We ran HSE on NdCoSi3 (space group I4mm, tetragonal) and found that its DOS within ~0.2 eV of E_F is 0.252 states/eV per atom, its spin polarization near the Fermi level is -1.15 % and its largest local spin magnetic moment μ_spin is 3.012 μ_B.

When a slab cut parallel to the (110) plane of MgRu2Al3 (about 9 Å thick (on the ordered crystal's own axes), with Ga for the outermost Al) is calculated with r²SCAN, the DOS within ~0.2 eV of E_F is 0.393 states/eV per atom.

We ran r²SCAN on La2Cu2GeSn(11-20) (space group P-6m2, hexagonal) (6.6 Å film) and found that its DOS within ~0.2 eV of E_F is 0.755 states/eV per atom.

We ran r²SCAN on TaPt2(001) (space group Pnma, orthorhombic) (12.8 Å film) and found that its DOS within ~0.2 eV of E_F is 0.471 states/eV per atom.

We ran r²SCAN on MnAu2Sn6 (space group Immm, orthorhombic) and found that its DOS within ~0.2 eV of E_F is 0.405 states/eV per atom, its spin polarization near the Fermi level is 4.67 % and its largest local spin magnetic moment μ_spin is 3.424 μ_B.

We ran WC on copper(10-11) (space group R-3m, rhombohedral) (10.8 Å film) and found that its DOS within ~0.2 eV of E_F is 0.302 states/eV per atom.

We ran SOGGA on the (10-11) surface of Ba2N (space group R-3m) (10.1 Å film) and found that its DOS within ~0.2 eV of E_F is 0.556 states/eV per atom.

We ran HSE on Sc2GeSe (space group R-3m, rhombohedral) and found that its DOS within ~0.2 eV of E_F is 0.141 states/eV per atom.

We ran rVV10 on a freestanding sheet of manganese disulfide (space group P-3m1, trigonal) (3 layers) and found that its DOS within ~0.2 eV of E_F is 0.313 states/eV per atom, its spin polarization near the Fermi level is -19.96 %, its largest local spin magnetic moment μ_spin is 2.861 μ_B, its magnetocrystalline anisotropy K per atom (K > 0 for an easy axis) is -0.029 meV atom⁻¹, its magnetocrystalline anisotropy constant times film thickness, K·t (positive for an easy axis) is -0.423 mJ/m² and its local orbital moment on the most magnetic species is 0.001 μ_B.

We ran HSE12s on Ir3Co(100) (space group Imm2, orthorhombic) (8.1 Å film) and found that its DOS within ~0.2 eV of E_F is 0.461 states/eV per atom, its spin polarization near the Fermi level is -6.55 % and its largest local spin magnetic moment μ_spin is 2.647 μ_B.

We ran GGA-PBEsol on IrRhZnSn(110) (space group F-43m, cubic) (8.8 Å film) and found that its DOS within ~0.2 eV of E_F is 0.560 states/eV per atom.

When Co2NiCu(11-20) (space group R3m, rhombohedral) (7.4 Å film) is calculated with r²SCAN, the DOS within ~0.2 eV of E_F is 0.751 states/eV per atom, the spin polarization near the Fermi level is -59.55 % and the largest local spin magnetic moment μ_spin is 2.077 μ_B.

We ran HSE on a slab cut parallel to the (001) plane of La2SnO (about 9 Å thick (on the ordered crystal's own axes), with Lu for the outermost La) and found that its DOS within ~0.2 eV of E_F is 0.176 states/eV per atom.

We ran mBEEF on the (110) surface of WSnS3Se (space group Imm2) (10.2 Å film) and found that its DOS within ~0.2 eV of E_F is 0.351 states/eV per atom.

When Ru3Co2Ni2(10-11) (space group R-3m, rhombohedral) (8.9 Å film) is calculated with BEEF-vdW, the DOS within ~0.2 eV of E_F is 1.689 states/eV per atom, the spin polarization near the Fermi level is -16.56 % and the largest local spin magnetic moment μ_spin is 1.772 μ_B.

We ran HISS on a (110) film of YPtPdIn (about 12 Å thick, with Ga for the outermost In) and found that its DOS within ~0.2 eV of E_F is 0.474 states/eV per atom.

We ran HSE on VW3 (space group Fm-3m, cubic) and found that its DOS within ~0.2 eV of E_F is 0.315 states/eV per atom and its mean Fermi velocity ⟨v_F⟩ is 8.796 10⁵ m/s.

When a slab cut parallel to the (100) plane of VGeSb (about 7 Å thick (on the ordered crystal's own axes)) is calculated with GGA-PBEsol, the DOS within ~0.2 eV of E_F is 0.659 states/eV per atom, the spin polarization near the Fermi level is -6.82 % and the largest local spin magnetic moment μ_spin is 1.484 μ_B.

We ran r²SCAN on Ba2TaS2Se2 (space group I4/mmm, tetragonal) and found that its DOS within ~0.2 eV of E_F is 0.490 states/eV per atom.

When ScCoNiGe2(100) (space group I-4m2, tetragonal) (7.6 Å film) is calculated with r²SCAN, the DOS within ~0.2 eV of E_F is 0.552 states/eV per atom, the spin polarization near the Fermi level is 3.10 % and the largest local spin magnetic moment μ_spin is 0.333 μ_B.

When the (010) surface of Ti13Ni2 (space group P-1) (12.8 Å film) is calculated with r2SCAN+rVV10, the DOS within ~0.2 eV of E_F is 1.143 states/eV per atom.

We ran r²SCAN on NbRu3Ge2 (space group P4/mmm, tetragonal) and found that its DOS within ~0.2 eV of E_F is 0.548 states/eV per atom.

When a slab cut parallel to the (001) plane of Nb2W (about 10 Å thick, with Si for the outermost Nb) is calculated with HSE, the DOS within ~0.2 eV of E_F is 0.516 states/eV per atom.

We ran r2SCAN+rVV10 on Ti5NiGa4(110) (space group P4/mmm, tetragonal) (3.9 Å film) (remark: doubtful) and found that its DOS within ~0.2 eV of E_F is 0.509 states/eV per atom.

We ran LDA on NbMo2 (space group I4/mmm, tetragonal) and found that its DOS within ~0.2 eV of E_F is 0.489 states/eV per atom and its mean Fermi velocity ⟨v_F⟩ is 7.637 10⁵ m/s.

When YbHg(110) (space group Pm-3m, cubic) (10.4 Å film) is calculated with HSE (remark: doubtful), the DOS within ~0.2 eV of E_F is 0.673 states/eV per atom.

When ScNi2P2(100) (space group I4/mmm, tetragonal) (7.4 Å film) is calculated with HSE03, the DOS within ~0.2 eV of E_F is 0.335 states/eV per atom.

We ran v2-sregTM on Mg3Y3PdCu2(10-10) (space group P-62m, hexagonal) (6.4 Å film) and found that its DOS within ~0.2 eV of E_F is 0.865 states/eV per atom.

When the (100) surface of CaRuRhAs2 (space group I-4m2) (8.2 Å film) is calculated with MS-B86bl, the DOS within ~0.2 eV of E_F is 0.521 states/eV per atom.

When GaAlAs2(11-20) (space group P-3m1, trigonal) (9.4 Å film) is calculated with HSE (remark: doubtful: the cell's symmetry or starting geometry may have kept it from a lower structure), the DOS within ~0.2 eV of E_F is 0.262 states/eV per atom.

We ran HSE on Ta5WRu4(110) (space group P4/mmm, tetragonal) (6.8 Å film) and found that its DOS within ~0.2 eV of E_F is 0.502 states/eV per atom.

When Rh2CoAl (space group Fm-3m) is calculated with r²SCAN (remark: doubtful: the run may have ended in a false, metastable or unconverged electronic or spin state), the DOS within ~0.2 eV of E_F is 0.972 states/eV per atom, the mean Fermi velocity ⟨v_F⟩ is 1.654 10⁵ m/s and the spin polarization near the Fermi level is -80.34 %.